{"formula": "wurtzite AlN containing 33.3 at.% lutetium relative to total cations", "case": "(0001) film at -3% biaxial strain, one quasi-random Al32Lu16N48 cell", "xc": "r2SCAN+rVV10", "effective coordination number of Al": 4.0, "mean interatomic distance from Al to its bonded neighbors [Å]": 1.896, "effective coordination number of Lu": 4.0, "mean interatomic distance from Lu to its bonded neighbors [Å]": 2.142, "effective coordination number of N": 3.6, "mean interatomic distance from N to its bonded neighbors [Å]": 1.939}
{"formula": "P42/nmc-phase ZrO2 whose cation sites are 6.25% Al and whose O sites are 1.56% vacant, the vacancies compensating the dopant", "case": "clamped to the polar phase's (111) plane at -3% biaxial strain, in its own lowest orientation, one quasi-random Zr30Al2O63 cell", "xc": "r2SCAN+rVV10", "remark": "the tetragonal cell is distorted, and is tetragonal only on average", "effective coordination number of Al": 4.1, "mean interatomic distance from Al to its bonded neighbors [Å]": 1.826, "effective coordination number of Zr": 6.5, "mean interatomic distance from Zr to its bonded neighbors [Å]": 2.137, "effective coordination number of O": 3.2, "mean interatomic distance from O to its bonded neighbors [Å]": 2.113}
{"formula": "P42/nmc-phase Hf0.5Zr0.5O2 with 3.12% Al and 3.12% Y cation substitution, compensated by vacancies on 1.56% of the O sites", "case": "stress-free, one quasi-random Hf15Zr15AlYO63 cell", "xc": "r2SCAN+rVV10", "remark": "the tetragonal cell is distorted, and is tetragonal only on average", "effective coordination number of Al": 4.0, "mean interatomic distance from Al to its bonded neighbors [Å]": 1.810, "effective coordination number of Hf": 6.4, "mean interatomic distance from Hf to its bonded neighbors [Å]": 2.127, "effective coordination number of Zr": 6.6, "mean interatomic distance from Zr to its bonded neighbors [Å]": 2.146}
{"formula": "wurtzite Al0.67Sc0.33N containing 4.17 at.% gadolinium relative to total cations", "case": "stress-free, one quasi-random Al30Sc16Gd2N48 cell", "xc": "r2SCAN+rVV10", "effective coordination number of Al": 4.0, "mean interatomic distance from Al to its bonded neighbors [Å]": 1.911, "effective coordination number of Sc": 4.0, "mean interatomic distance from Sc to its bonded neighbors [Å]": 2.080, "effective coordination number of Gd": 4.1, "mean interatomic distance from Gd to its bonded neighbors [Å]": 2.244}
{"formula": "rutile cell of 8 TiO2 formula units with 4 Ti replaced with Al and 2 O atoms removed", "case": "lowest arrangement found, stress-free, space group P1", "xc": "r2SCAN+rVV10", "remark": "not checked against measurements; the rutile cell is probably only metastable", "effective coordination number of Al": 4.7, "maximum deviation of aluminum from its ideal crystallographic position [Å]": 0.60, "maximum deviation of oxygen from its ideal crystallographic position [Å]": 0.43}
{"formula": "layered hexagonal (held flat) AlN with Mg on 25% of the cation sites and Ti on 25% of the cation sites", "case": "stress-free, one quasi-random Al24Mg12Ti12N48 cell", "xc": "r2SCAN+rVV10", "effective coordination number of Al": 4.6, "mean interatomic distance from Al to its bonded neighbors [Å]": 1.962, "effective coordination number of Mg": 4.9, "mean interatomic distance from Mg to its bonded neighbors [Å]": 2.096, "effective coordination number of Ti": 4.6, "mean interatomic distance from Ti to its bonded neighbors [Å]": 1.978}
{"formula": "t-phase ZrO2 (P42/nmc) doped with 3.12% Al (cation-site basis) and 1.56% F (anion-site basis)", "case": "stress-free, one quasi-random Zr31AlO63F cell", "xc": "r2SCAN+rVV10", "effective coordination number of Al": 4.6, "mean interatomic distance from Al to its bonded neighbors [Å]": 1.848, "effective coordination number of Zr": 6.6, "mean interatomic distance from Zr to its bonded neighbors [Å]": 2.150, "effective coordination number of O": 3.2, "mean interatomic distance from O to its bonded neighbors [Å]": 2.137}
{"formula": "lithium- and titanium-codoped wurtzite AlN, with 2.08% and 4.17% of cation sites occupied, respectively", "case": "stress-free, one quasi-random Al45Ti2LiN48 cell", "xc": "r2SCAN+rVV10", "effective coordination number of Al": 4.0, "mean interatomic distance from Al to its bonded neighbors [Å]": 1.889, "effective coordination number of Ti": 4.0, "mean interatomic distance from Ti to its bonded neighbors [Å]": 1.918, "effective coordination number of Li": 4.0, "mean interatomic distance from Li to its bonded neighbors [Å]": 2.027}